## Cs2AsP2 [C2/m]
PBEsol results
enthalpy of formation: -0.46 eV per atom

## hexagonal HfZrB4 [P6/mmm]
r2SCAN results
enthalpy of formation: -1.07 eV per atom